First-principles data

LDA run on Sc4SeN3 [Pm-3m] (remark: doubtful: it includes the strain energy of another functional's geometry) finished: ΔH_mix relative to ScSe (Fm-3m) and ScN (Fm-3m) = 433.0 meV/atom